Simulation summary

Cd₂Hg₃STe₄ (Cm, No. 8), (0 1 0) facet, 9.0 Å film / optPBE-vdW / EA: 4.4 eV
Ba₂Se₄Si (P2₁/m, No. 11), Sn_Si defect, 1 in 4 / DFT (r2SCAN) / substitutional energy: 0.8 eV
Pt₅Rh₃ (C2, No. 5), v_Pt⁰ defect (next to 8 Pt and 4 Rh), 32-atom cell / hybrid DFT (HSE06) / N(E) within ~0.4 eV of EF: 1.096 states/eV per atom
Al₂In₄Sr₃ (C2/m, No. 12), (0 1 0) facet, 4.9 Å film / DFT (r2SCAN) / N(E) within ~0.2 eV of EF: 0.513 states/eV per atom
Au₂Ca₂La (P4/mbm, No. 127) / r2SCAN+SOC (remark: doubtful) / N(E) within ~0.2 eV of EF: 0.651 states/eV per atom
Co₄IrRu₂ (R3m, No. 160), (112̄0) facet, 6.5 Å film / optPBE-vdW / electron work function: 4.7 eV
C₄HfMoZr₂ (C2/m, No. 12), (0 1 0) facet, 6.4 Å film / DFT (r2SCAN) / N(E) within ~0.2 eV of EF: 0.336 states/eV per atom
IrPtW₂ (P4/mmm, No. 123), (1 1 0) facet, 5.8 Å film / PET-OMat-S (machine-learned potential) / γ_surf: 3.1 J m⁻²
Br₂CaH₂O₂Pb (Cm, No. 8) / DFT (LDA) (remark: doubtful: it includes the strain energy of another functional's geometry) / formation enthalpy: -1.8 eV per atom
AlAsSeZn (R3m, No. 160), (112̄0) facet, 8.0 Å film / hybrid DFT (HSE06) / EA: 3.5 eV
M-fergusonite LuNbO₄, Au_Nb defect, 1 in 4 / hybrid DFT (HSE06) / calculated largest eigenvalue gap in the neighborhood of the Fermi level: 3.146 eV / calculated E_gap (HOMO-LUMO): 3.146 eV
NbWIrO9 (P3), neutral W interstitial, 36-atom cell / HSE03 / N(E) within ~0.4 eV of EF: 0.332 states/eV per atom
Ti5As2S (Pbam) / DFT (PBEsol) / calculated electronic band gap: 0.0 eV
NbTeTi (P4/nmm, No. 129) / r2SCAN+D3(BJ) / N(E) within ~0.4 eV of EF: 0.701 states/eV per atom
Fr₂RbSb (P6₃/mmc, No. 194), (0001) facet, 18.0 Å film / HISS (remark: doubtful: this k-mesh is coarse for a metal) / EA: 1.5 eV
LiN₂U (I4₁/amd, No. 141) / DFT (r2SCAN) / N(E) within ~0.4 eV of EF: 0.274 states/eV per atom / spin polarization near the Fermi level: 97.09 % / largest on-site spin moment: 0.910 μ_B